Calculated properties

SrHfSb (I4/mmm) by r2SCAN meta-GGA → min. optical phonon freq. at Γ (imag. as negative) 79.06 cm-1
trigonal LuTiSbO6 (P312), lattice fixed to that of LuHfSbO6 by DFT (PBEsol) → min. optical phonon freq. at Γ (imag. as negative) 76.39 cm-1, average high-frequency dielectric constant 5.006, static refractive index n(0) averaged over directions 2.237, extraordinary minus ordinary refractive index -0.313
tetragonal La5TiIn2N2 (I4/mmm) by HISS → min. optical phonon freq. at Γ (imag. as negative) 15.30 cm-1
tetragonal Ti3Cu4 (I4/mmm), under biaxial strain of -1% in the (001) plane by EAM (force field) (remark: doubtful: it relaxed to a cell whose proportions differ from the given one's by over 8%) → min. optical phonon freq. at Γ (imag. as negative) 97.66 cm-1